DFT results

When ordered Si0.25Ge0.75O2 (C2) (uniaxially strained by -1% along [010]) is calculated with r²SCAN, the V/N is 14.4 Å3/atom.